DFT results

RuO2 [Pa-3]
functional: r2SCAN
shear modulus: 160 GPa
Young modulus: 399 GPa

double perovskite Ca₂ScTaO₆
functional: r2SCAN
shear modulus: 98 GPa
Young modulus: 247 GPa

K₄Hf₃Ti₉N₁₆ [P1]
functional: r2SCAN
shear modulus: 108 GPa
Young modulus: 267 GPa

Zr₂Co₂In [P4/mbm]
functional: r2SCAN
shear modulus: 61 GPa
Young modulus: 157 GPa

AgMgBeAlTe₄ [I4̄]
functional: r²SCAN+rVV10
shear modulus: 20 GPa
Young modulus: 53 GPa

Ce₂Y₂UO₁₀ [R3̄m]
functional: r2SCAN
shear modulus: 80 GPa
Young modulus: 209 GPa

RuP [P213]
functional: r2SCAN
shear modulus: 61 GPa
Young modulus: 160 GPa

MgCuGa₂ [Pnma]
functional: r2SCAN
shear modulus: 34 GPa
Young modulus: 90 GPa